Calculated properties

Y4As2PS (space group P2/m)
functional: r2SCAN
yttrium 4d occupation number per atom: 2.0
arsenic 4s occupation number per atom: 1.5
EF-referenced center of mass of the occupied As 4s partial DOS: -11.15 eV
arsenic 4p occupation number per atom: 4.0
EF-referenced center of mass of the occupied As 4p partial DOS: -3.01 eV
phosphorus 3p occupation number per atom: 4.0

ScZrRuGa (space group P4mm)
functional: r2SCAN
Zr quadrupolar coupling constant CQ (absolute value): 2.10 MHz
highest NQR transition frequency for Zr: 0.631 MHz
principal component of the electric field gradient at the ruthenium site: 2.75 ×10²¹ V/m²
quadrupole asymmetry parameter for ruthenium: 0.00
Ru quadrupolar coupling constant CQ (absolute value): 30.6 MHz
highest NQR transition frequency for Ru: 9.18 MHz

Au4 Zr1 (space group Pnma, No. 62)
functional: r2SCAN
C11: 239 GPa
C12: 109 GPa
C13: 131 GPa
C22: 233 GPa
C23: 102 GPa
C33: 257 GPa

Bi1 Ge1 K1 Te3 (space group P3m1, No. 156)
functional: r²SCAN+rVV10
mean atoms-in-molecules (AIM) charge on K: 0.78 e
mean atoms-in-molecules (AIM) charge on Bi: 0.84 e
mean atoms-in-molecules (AIM) charge on Ge: 0.50 e
mean atoms-in-molecules (AIM) charge on Te: -0.70 e

Cs2NiCo3F12 (space group C2/m)
functional: r²SCAN+U
magnetic moment: 0.17 Bohr magnetons per atom

Cd1 Cu1 O6 Se2 (space group P2₁/c, No. 14)
functional: r²SCAN shifted to the HSE06 gap
index of refraction along b at a wavelength of 589 nm: 1.84
RI at 589 nm (vibration direction 20° from a): 1.90
589 nm refractive index for polarization 17° off the c-axis: 1.94

F1 Na5 O16 Si4 Y4 (space group I4̄, No. 82)
functional: r2SCAN
fluorine 2p occupation number per atom: 5.6
normalized first moment of the occupied F 2p projected density of states about the VBM: -3.26 eV

Ga1 Pt9 Sn2 (space group P4/mmm, No. 123)
functional: r2SCAN
bulk modulus K: 228 GPa